First-principles data

[r²SCAN] amorphous gallium-zinc oxide (5:1 Ga:Zn), Ga atom (bonded to 4 O at 1.83 to 1.91 Å), no defects, quench #3 (remark: such values missed their lab check; a learned potential made the glass): gallium-71 quadrupolar coupling C_Q = 20.3 MHz, asymmetry η_Q of the quadrupole coupling tensor = 0.75
[r²SCAN] rhombohedral BaTiO3 in R3m, K substituting for Ti: K–O nearest-neighbour bond length for charge +1 = 2.34 angstrom, off-centre displacement of the K atom at charge +1 = 0.51 angstrom, K–O nearest-neighbour bond length for charge -1 = 2.34 angstrom, off-centre displacement of the K atom at charge -1 = 0.47 angstrom, K–O nearest-neighbour bond length for charge -3 = 2.30 angstrom, off-centre displacement of the K atom at charge -3 = 0.09 angstrom
[r²SCAN] O6Pb2TiZr in R3m, Rh replacing Pb (Rh_Pb), at the 3a Wyckoff position with 9 O nearest neighbours, average distance 2.77 Å: Rh–O nearest-neighbour bond length for charge +4 = 1.89 angstrom, off-centre displacement of the Rh atom at charge +4 = 1.69 angstrom, Rh–O nearest-neighbour bond length for charge +2 = 1.93 angstrom, off-centre displacement of the Rh atom at charge +2 = 1.17 angstrom, Rh–O nearest-neighbour bond length for charge +1 = 1.93 angstrom, off-centre displacement of the Rh atom at charge +1 = 0.86 angstrom
[r2SCAN on HSE06 geometries] 4H-CSi, F–Ti defect pair (F_i–Ti_Si), 4H polytype, charge 0, spin 1/2, on the quasi-cubic site of Si, about Cs symmetry, nucleus: C with 4 Si at 1.91 to 1.99 Å and 1 Ti at 2.20 Å, 2.2 Å from the atom with the most spin (remark: this charge is never the stable one): spin-up minus spin-down electron count in the atom's Voronoi cell = 0.054 electrons